formula	symmetry	system	theory	remark	result
La$_3$AlVS$_7$	P6$_3$, no. 173	-	r2SCAN and HSE06	-	max. thickness-shear k² 16.2 %; highest e$_{31}$,f under substrate clamping 1.13 C/m²; maximum harvesting FOM (e$_{31}$,f)²/(ε_0ε_r) 7.2 GPa
BiZnInS4	Imma	-	HSE	-	optical dielectric constant 7.63; optical refractive index 2.76; birefringence 0.059; reflectance in the transparent region below the gap 0.219; optical polarizability 26.8 Å³ per formula unit
AgCoF$_5$	C2/m, no. 12	-	r2SCAN+U	has imaginary modes	softest phonon mode frequency (negative if unstable) -49 cm⁻¹; highest phonon frequency ω$_{max}$ 642 cm⁻¹; highest zone-center longitudinal optical phonon frequency 642 cm⁻¹
Ba$_3$Sc$_2$H$_2$O$_5$	I4/mmm, no. 139	at 300 kelvin	r²SCAN	-	ω at 50% κ$_{ph}$ accumulation (100 nm grains) 72 cm⁻¹; ω at 90% κ$_{ph}$ accumulation (100 nm grains) 321 cm⁻¹